r2SCAN gives gallium monoarsenide (F-43m) (sheared along [100] on (001), cell otherwise free to relax) a length of the most stretched Ga–As bond at 17.5% shear strain of 2.547 angstrom, a length of the most stretched Ga–As bond at 21% shear strain of 2.567 angstrom, a length of the most stretched Ga–As bond at 24.5% shear strain of 2.583 angstrom, a length of the most stretched Ga–As bond at 28% shear strain of 2.596 angstrom, a length of the most stretched Ga–As bond at 29.9% shear strain of 2.602 angstrom and a length of the most stretched Ga–As bond at 31.5% shear strain of 2.605 angstrom.

PBEsol gives Au_3 cluster on the clean TaC(100) surface (adsorption only, no surface reaction) (remark: the same calculation in r2SCAN+rVV10 missed its lab check) an energy of the heaped or upright form less the flat-lying form of 0.30 eV.

rev-vdW-DF2//r²SCAN+rVV10 predicts that the etch step (*O)2SiF2 + Cl(g) → (*O)SiClF2 + *O• (Cl• breaking the Si-O back bond, from the Si side; once the site has reacted with 1 HF) on amorphous SiO2 surface with an F coverage of 4.1 nm⁻² (reactant-state bonds at one Si centre: r(Si–F) = 1.56/1.57 Å, r(Si–O) = 1.60/1.60 Å, cell area = 1.45 nm²) (remark: r2SCAN+rVV10 missed its lab check on barriers; one patch of a glass that a learned potential made; one site of one small amorphous model; semilocal DFT tends to lower or remove radicals' barriers; the surface is metastable, as it has a lower form) has a ΔE‡ relative to the adsorbed state of 1.11 eV, a reverse activation barrier, Ea,rev of -0.03 eV and an overall barrier (largest rise from any state to a later one) of 1.14 eV.

RPBE//r²SCAN+rVV10 predicts that the removal of one surface atom as AlCl2(g) on initially bare Al(111), after adsorbing 10.9 Cl per nm² (0.83 nm² cell) (remark: not checked against measurements; a rebuilt layer, which a real surface needn't reach; an upper bound) has a removal energy at the easiest site found, with any ligands taken from the surface of 1.72 eV.

r²SCAN+rVV10 gives the band of the C-C stretch of CH bonded to C and Si (one mode per cell) at the reacting site after the step C2H2(g) → C2H2* (at the two atoms of one dimer (bare Si and bare Si)) on otherwise H-terminated Si(001)-2×1 (cell covering 2.4 square nanometres) (remark: the product may have lower forms) an average bond length for the stretching mode of 1.353 angstrom and a Cartesian interatomic force constant along the bond of 45.5 eV/Å².

ωB97M-V//ωB97X-D3(BJ) predicts that the gas-phase dissociative electron attachment e⁻ + MoCl3(OMe) → MoCl3 + OCH3⁻ (remark: not checked against measurements) has a thermochemical threshold Eth(0 K) of 1.72 eV.

r²SCAN with spin–orbit coupling + a Boltzmann size-effect model predicts that hexagonal close-packed rhenium (single-crystalline, specularity parameter p = 0, average over crystal orientations) (remark: not checked against measurements; the lattice has imaginary phonons at 295 K in one or more functionals) has an electrical resistivity at T = 295 K for a square cross-section interconnect line with 5 nm width of 32.0 μΩ-cm, an electrical resistivity at T = 295 K for a square cross-section interconnect line with 10 nm width of 23.8 μΩ-cm, an electrical resistivity at T = 295 K for a square cross-section interconnect line with 20 nm width of 19.7 μΩ-cm and an electrical resistivity at T = 295 K for a square cross-section interconnect line with 50 nm width of 17.3 μΩ-cm.

harmonic transition-state theory on r²SCAN+rVV10//rev-vdW-DF2 gives CH3C(O)CHC(CH2)O* dissociation to CH2C(O)CHC(CH2)O* + H* at the (111) surface of molybdenum (remark: the same calculation in rev-vdW-DF2 missed its lab check on barriers) a log₁₀ of the forward rate constant kf (s⁻¹) at 200 °C of 11.2, a log₁₀ of the forward rate constant kf (s⁻¹) at 300 °C of 11.4, a log₁₀ of the forward rate constant kf (s⁻¹) at 400 °C of 11.6 and a log10 of the site-normalized backward rate constant in s⁻¹ at unit coverages, 300 °C of 6.2.

r2SCAN gives an In atom (neighbours O at 2.13, 2.17, 2.18, 2.20, 2.21 and 2.58 Å; nearest metal Zn at 2.97 Å; 4.7 Å from the defect) at an O vacancy (charge +1; the missing O was bonded to 1 In and 2 Zn; nearest metals Zn at 1.7 Å, Zn at 1.9 Å, In at 2.1 Å, Zn at 3.4 Å and Zn at 3.5 Å) in amorphous oxide of In and Zn in the atomic ratio 1:1 (remark: a learned potential made the glass; this form is never the stable one in HSE06) a s-orbital spin population in the atom's PAW sphere of 0.001 electrons, a spin-up minus spin-down p occupancy of the atom's PAW sphere of 0.000 electrons and a spin-up minus spin-down d occupation in the atom's PAW sphere of 0.000 electrons.

LAK on r²SCAN geometries predicts that an O atom (bonded to 1 In, 1 Ga and 2 Zn; 2.98 Å from the defect) at an O vacancy holding one H (charge -1; as H on metal; the missing O was bonded to 1 In, 2 Ga and 1 Zn; nearest metals Zn at 1.8 Å, Ga at 2.2 Å, Ga at 2.4 Å, In at 2.5 Å and Ga at 2.9 Å) in amorphous-phase InGaZnO4 (remark: such values missed their lab check; a learned potential made the glass; it may ionize in a larger cell; metals trap two of the electrons, and in HSE06 such forms are almost never as stable as charge +1; includes a lasting rearrangement of the glass) has a ¹⁷O NMR quadrupolar coupling parameter C_Q of 1.48 MHz.

rev-vdW-DF2 predicts that adsorbed H atom (H_ad) on free-standing monolayer 1T-PtS2 (remark: not checked against measurements) has a binding energy of the free neutral atom to the sheet (positive if bound) of 1.60 eV.

PBEsol on HSE06 geometries gives the N-vacancy pair (NO–VO) in hafnium dioxide (Pca2_1) (charge 0, spin 1/2, on the O site with 3 Hf at a mean 2.10 Å and the O site with 4 Hf at a mean 2.18 Å, about C1 symmetry, nucleus: N with 4 Hf at 2.07 to 2.21 Å, part of the defect, 4.47 Å from the atom with the most spin) (remark: the electron may be partly the host's own; the sign means little, as η is near 1) a ¹⁴N nuclear quadrupole coupling constant of -0.72 MHz.

r²SCAN-D4//ωB97X-D3(BJ) gives the gas-phase ion-pair formation e⁻ + Sc(SH) → Sc⁺ + SH⁻ + e⁻ (remark: not checked against measurements; a ground state's spin is unsure; an electronic state is unsure) a thermochemical threshold Eth(0 K) of 7.52 eV.

rev-vdW-DF2 predicts that Ni(C2H5)Cl_ads on nickel (111) has a nickel–chlorine bond length in the adsorbate of 2.18 angstrom.

ωB97M-V//r²SCAN+rVV10 with a CCSD(T) cluster correction predicts that the etch step (*N)2(*NH)Si(NH2) + H2O(g) → (*N)2(*NH)Si(OH) + NH3(g) (H2O replacing NH2) on beta-Si3N4 (0001) surface bearing 6.0 NH2 and 6.0 NH per nm² (simulation cell with a 1.50 nm² cross-section parallel to the surface) (remark: not checked against measurements) has an energy of adsorption before the reaction step (negative if bound) of -0.39 eV, a ΔE_rxn (separated reactants → separated products) of -0.69 eV, a reaction energy before product desorption, relative to the separated reactants of -0.93 eV and an energy change on desorption of the gaseous product of 0.23 eV.

r2SCAN gives indium monophosphide (F-43m) (uniaxial strain εzz, z ⊥ (111), εxx = εyy = εxy = 0) an initial uniaxial-strain modulus of 129 GPa.

ωB97M-V//r²SCAN+rVV10 predicts that the reaction Si3H8(g) + H* → Si2H5* + SiH4(g) (exchange with a surface group; the molecule's Si atom gives one of its own H atoms to the leaving group, and takes the surface's) at a surface Ge atom on hydrogen-passivated germanium (110) surface (cell cross-section 1.36 nm² parallel to the surface) (remark: not checked against measurements) has an energy of adsorption before reaction, with negative values for bound states of -0.43 eV, a ΔE_rxn from the separated reactants to the separated products of -0.54 eV, a reaction energy ΔE, separated reactants → adsorbed products (before desorption) of -0.76 eV and a ΔE_des of the gaseous product of 0.23 eV.

r²SCAN with spin–orbit coupling predicts that LaIrAs (I4_1md) (at the r2SCAN equilibrium geometry) has a (ρ₀λ)_a, constant mean free path of 20.5 ×10⁻¹⁶ Ω m², a ρ₀λ product along c (constant mean free path approximation) of 26.2 ×10⁻¹⁶ Ω m² and a ρ×λ figure of merit (constant mean free path, from the isotropic average of the conductivity tensor) of 22.1 ×10⁻¹⁶ Ω m².

RPBE//rev-vdW-DF2 gives CHCHCCO_ads on ruthenium (10-15) (remark: the same calculation in rev-vdW-DF2 missed its lab check) a ΔEf (vs. CH4(g), H2O(g), H2(g)) of 5.58 eV.

ωB97X-D3(BJ) predicts that the reactant complex of the gas-phase reaction Mo(cyclo[CH2CHCHCHCHCHCH])(CO)2 + cyclo[NHSiH2NHSiH2] → MoH(cyclo[CH2CHCHCHCHCHCH])(cyclo[NSiH2NHSiH2])(CO)2 (singlet; second reactant: a molecular model of a silazane ring of two Si; surface modeled: silicon nitride) has a net Hirshfeld charge on the first reactant moiety of 0.21 e.

optB88-vdW//rev-vdW-DF2 predicts that the reaction Ru(OH)* → Ru* + OH* on Al-terminated RuAl(100) (remark: the same calculation in rev-vdW-DF2 missed its lab check) has a barrier height from the adsorbed reactant to the transition state of 0.15 eV.

rev-vdW-DF2 predicts that Si2H6* → 2 SiH3* on the Si-terminated (112) surface of tetragonal MoSi2 (remark: DFT didn't follow the whole path) has a length of the breaking Si-Si bond at the TS of 2.58 angstrom, an imaginary frequency of the transition state (magnitude, rigid slab) of 172 cm⁻¹, a Q_ads^TS (Bader, net) of 0.05 e and a zero-point energy contribution to the forward activation barrier of -0.03 eV.

transition-state theory on optB88-vdW//r²SCAN+rVV10 predicts that aniline adsorbed on F-terminated TiN(111) (a full F monolayer on the sites of the next N layer) (supercell area 0.93 nm², p_gas = 10 Pa) (remark: not checked against measurements) has a log₁₀ of the equilibrium fractional surface coverage of the undissociated molecule at 250 °C, reactions excluded of -7.0.

r2SCAN gives W on Ru's site in amorphous Ru50Ta50 (mean over sites) (remark: a learned potential made the glass) a Bader effective charge of W, positive for electron loss of 0.00 e, a volume assigned to tungsten by Bader partitioning of the charge density of 16.4 Å3, a local magnetic moment of W of 0.0 μB and a dNN of W of 2.50 angstrom.